DFT results

According to DFT-r2SCAN, LiRhGeO4 (space group Imma) has an electron density of states mass of 0.82 m_e, an effective density of conduction states at 300 K of 1.8e+19 per cm³, a distance to the next conduction band of 0.44 eV, a hole mass of 14 m_e, a hole density of states mass of 29 m_e and an effective density of valence states at 300 K of 3.8e+21 per cm³.
According to r2SCAN+rVV10, AgIn2PSe2 (space group I-4m2) has an electron density of states mass of 0.062 m_e, an effective density of conduction states at 300 K of 3.9e+17 per cm³, a distance to the next conduction band of 1.69 eV, a hole mass of 0.65 m_e, a hole density of states mass of 1.5 m_e and an effective density of valence states at 300 K of 4.5e+19 per cm³.
According to r2SCAN+rVV10, GeClF3 (space group #4) has an electron density of states mass of 0.73 m_e, an effective density of conduction states at 300 K of 1.6e+19 per cm³, a distance to the next conduction band of 1.05 eV, a hole mass of 13 m_e, a hole density of states mass of 18 m_e and an effective density of valence states at 300 K of 1.9e+21 per cm³.
At the DFT-r2SCAN level, SrSnSiO5 (space group #15) shows an electron density of states mass of 0.44 m_e, an effective density of conduction states at 300 K of 7.2e+18 per cm³, a distance to the next conduction band of 2.73 eV, a hole mass of 2.5 m_e, a hole density of states mass of 7.0 m_e and an effective density of valence states at 300 K of 4.6e+20 per cm³.
At the r2SCAN+rVV10 level, bismuth diselenide (space group #12) shows an electron density of states mass of 0.51 m_e, an effective density of conduction states at 300 K of 9.2e+18 per cm³, a distance to the next conduction band of 1.85 eV, a hole mass of 0.50 m_e, a hole density of states mass of 0.97 m_e and an effective density of valence states at 300 K of 2.4e+19 per cm³.
At the r2SCAN+U level, Li2CrV3O8 (space group C2/c) shows an electron density of states mass of 3.2 m_e, an effective density of conduction states at 300 K of 1.5e+20 per cm³, a distance to the next conduction band of its spin of 0.00 eV, a distance to the conduction bottom of the other spin of 0.67 eV, a hole mass of 3.6 m_e and a hole density of states mass of 4.4 m_e.
At the r2SCAN+rVV10 level, (NH4)2InF5 (space group C2/c) shows an electron density of states mass of 0.59 m_e, an effective density of conduction states at 300 K of 1.1e+19 per cm³, a distance to the next conduction band of 2.25 eV, a hole mass of 6.3 m_e, a hole density of states mass of 5.2 m_e and an effective density of valence states at 300 K of 2.9e+20 per cm³.
According to DFT-r2SCAN, AgIn2S3Cl (space group #166) has an electron density of states mass of 0.19 m_e, an effective density of conduction states at 300 K of 2.2e+18 per cm³, a distance to the next conduction band of 0.24 eV, a hole mass of 1.4 m_e, a hole density of states mass of 5.8 m_e and an effective density of valence states at 300 K of 3.5e+20 per cm³.